Simulation summary

- orthorhombic Al2GaBO6 [Pna21, no. 33], gap: G0W0: MPB, on r2SCAN with the gap of G0W0 from r2SCAN shortest wavelength with anomalous dispersion in a waveguide 472 nm
- cubic MgCa3Te4 [Pm-3m, no. 221]: MPB, on r2SCAN+rVV10 with the gap of HSE06 shortest wavelength with anomalous dispersion in a waveguide 1485 nm
- orthorhombic ordered InAs0.25P0.75 [Amm2, no. 38]: MPB, on r2SCAN+rVV10 with the gap of HSE06 shortest wavelength with anomalous dispersion in a waveguide 1306 nm
- Hf4TiSn3O16 [P2]: MPB, on r2SCAN with the gap of HSE06 shortest wavelength with anomalous dispersion in a waveguide 569 nm
- tetragonal ThSiO4 [I41/a, no. 88]: MPB, on r2SCAN with the gap of HSE06 shortest wavelength with anomalous dispersion in a waveguide 519 nm
- Be2SiS4 [Pmn21]: MPB, on r2SCAN+rVV10 with the gap of HSE06 shortest wavelength with anomalous dispersion in a waveguide 586 nm
- trigonal Nb2Mg4O9 [P-3c1, no. 165]: MPB, on r2SCAN with the gap of HSE06 shortest wavelength with anomalous dispersion in a waveguide 617 nm
- orthorhombic CuSi2N3 [Cmc21, no. 36], gap: G0W0: MPB, on r2SCAN+rVV10 with the gap of G0W0 from r2SCAN shortest wavelength with anomalous dispersion in a waveguide 604 nm
- WS2 [R3m]: MPB, on r2SCAN with the gap of HSE06 (remark: the shortest wavelength that was tried) shortest wavelength with anomalous dispersion in a waveguide 1041 nm
- monoclinic BiMgBeO6As [P21/c, no. 14]: MPB, on r2SCAN with the gap of HSE06 shortest wavelength with anomalous dispersion in a waveguide 630 nm
- orthorhombic GaNaK2Sb2 [Ibam, no. 72]: MPB, on r2SCAN+rVV10 with the gap of HSE06 (remark: the shortest wavelength that was tried) shortest wavelength with anomalous dispersion in a waveguide 1262 nm
- Be2Ga2SnO7 [Cmc21], gap: own: MPB, on r2SCAN with the gap of HSE06 shortest wavelength with anomalous dispersion in a waveguide 654 nm
- tetragonal Ti2AlMg2Lu3O12 [I41/acd, no. 142]: MPB, on r2SCAN with the gap of HSE06 shortest wavelength with anomalous dispersion in a waveguide 578 nm
- hexagonal ThS2 [P63/mmc, no. 194]: r2SCAN+D4 with the gap of HSE06 (remark: the shortest wavelength that was tried) shortest wavelength with anomalous dispersion in a waveguide 835 nm
- Be2Ga4Sn2GeO14 [P1]: MPB, on r2SCAN with the gap of HSE06 shortest wavelength with anomalous dispersion in a waveguide 571 nm
- tetragonal AlGaTeO6 [P42nm, no. 102]: MPB, on r2SCAN with the gap of HSE06 shortest wavelength with anomalous dispersion in a waveguide 551 nm
- orthorhombic B2CN2 [Pmn21, no. 31]: MPB, on r2SCAN with the gap of HSE06 shortest wavelength with anomalous dispersion in a waveguide 382 nm
- B22P3S4 [P-3m1]: MPB, on r2SCAN with the gap of HSE06 shortest wavelength with anomalous dispersion in a waveguide 899 nm
- cubic BeB2 [F-43m, no. 216], gap: HSE06: MPB, on r2SCAN with the gap of HSE06 shortest wavelength with anomalous dispersion in a waveguide 927 nm
- monoclinic Al4Ga2Sb3As3 [C2, no. 5]: MPB, on r2SCAN+rVV10 with the gap of HSE06 (remark: the shortest wavelength that was tried) shortest wavelength with anomalous dispersion in a waveguide 854 nm
- orthorhombic CuSiB6 [Cmce, no. 64]: MPB, on r2SCAN+rVV10 with the gap of HSE06 (remark: the shortest wavelength that was tried) shortest wavelength with anomalous dispersion in a waveguide 901 nm
- monoclinic Sn5HfCa3Sr3O18 [P21/m, no. 11]: MPB, on r2SCAN with the gap of HSE06 shortest wavelength with anomalous dispersion in a waveguide 599 nm
- Ca3Be3Te2O12 [Ia-3d]: MPB, on r2SCAN with the gap of HSE06 shortest wavelength with anomalous dispersion in a waveguide 576 nm
- Bi2SiTeO8 [P-1]: MPB, on r2SCAN+rVV10 with the gap of HSE06 shortest wavelength with anomalous dispersion in a waveguide 597 nm
- orthorhombic Al2ScLuO6 [Pmc21, no. 26], gap: G0W0: MPB, on r2SCAN with the gap of G0W0 from r2SCAN shortest wavelength with anomalous dispersion in a waveguide 479 nm